Computed values

compound & system & functional & remark & result \\
\hline
CH₃-terminated amorphous SiO₂ (4.1 Si-CH₃ nm⁻²) & Si atom (in a molecule with no bond to the surface; bonded to 4 O) of intact adsorbed Si(OEt)4, 0.69 nm⁻² coverage & PBEsol ΔSCF on r2SCAN+rVV10 geometries & not checked against measurements; one small patch, and a learned potential made the glass & core-level Si 2p3/2 binding-energy shift (relative to Si bonded to 4 O in gaseous Si(OEt)4) -0.66 eV \\
initially clean Al(100) after adsorption of 25.1 O atoms per nm² & removal of one surface atom as AlO(g), cell area 1.27 nm² & r2SCAN+rVV10 & not checked against measurements; a rebuilt layer, which a real surface needn't reach; an upper bound & E_rem, lowest value among the sites found, any ligands sourced from the surface 8.25 eV \\
neutral S atom interacting with a neutral Cr atom in vacuum & lowest electronic state found, head-on collision, vs. center-of-mass energy & scalar-relativistic CCSD(T) & not checked against measurements & internuclear separation at closest approach for E = 1 eV 1.606 Å; internuclear separation at closest approach for E = 3 eV 1.530 Å; internuclear separation at closest approach for E = 10 eV 1.374 Å; internuclear separation at closest approach for E = 30 eV 1.167 Å; internuclear separation at closest approach for E = 100 eV 0.908 Å; internuclear separation at closest approach for E = 300 eV 0.694 Å \\
clean Ru(0001) & reaction [C4H9S]* + Hf(OtBu)4 → OtBu* + [C4H9S]Hf(OtBu)3 (Hf(OtBu)4 = tetrakis(tert-butoxo)hafnium) at a full inhibitor layer of butanethiol (bound by BuSH → C4H9S* + ½ H2; 5.7 per nm²), 1.57 nm² slab cell, gas phase at 10 Pa & transition-state theory on rev-vdW-DF2//r2SCAN+rVV10 & not checked against measurements; a surface atom is drawn up, over an unknown barrier; an inhibitor lifts off the surface, over an unknown barrier; from a constrained structure, not a true saddle; with estimated vibrations & lg(k/s⁻¹) for the reaction starting from the adsorbed state, 250 °C -68.4 \\
interstitial-type H defect near the boundary of non-crystalline SiO₂ on non-crystalline InGaZnO₄ & d = 0.9 Å from interface 1 into a-InGaZnO₄, bonding: 1 O (q = +1), 2 Ga (q = -1) & DFT-HSE06 & one site in one model & spin-only total magnetic moment of the supercell, charge state +1 0.00 Bohr magnetons; nearest-neighbor distance of the H atom, to O, charge state +1 1.004 Å; intrinsic atomic orbital (IAO) partial charge of H in charge state +1 0.38 e \\
SiO2 on Si(001) under 1.5% biaxial tension & Si dangling bond (backed by three Si, a centre of the Pb family) near the interface, z = 0.9 Å into Si, with z = 0 at interface 1 & TASK & one site in one model; the same calculation in HSE06 failed its lab check & spacing of the (q/q−1) and (q+1/q) charge transition levels, U_eff = ε(q/q−1) − ε(q+1/q), at q = 0 0.94 eV \\
CH3O adsorbed on Ir(111) precovered with 7.8 Cl per nm² & 1.03 nm² cell & optB88-vdW//rev-vdW-DF2 & the same calculation in rev-vdW-DF2 missed its lab check on clean surfaces; the layer rearranges into a higher form than its reference, and a lower one may exist; the search may have missed a lower arrangement of the layer & E_f [CH₄(g)/H₂O(g)/H₂(g) reference] 1.57 eV; shift in adsorption energy vs. the clean surface (positive if weaker) 0.50 eV \\
Br-transfer step from adsorbed MoBr₂ to the Mo(111) surface, MoBr₂* → MoBr* + Br* & - & rev-vdW-DF2 & this method puts whole depositions too far uphill & reaction energy for separately adsorbed reactants and products -0.14 eV \\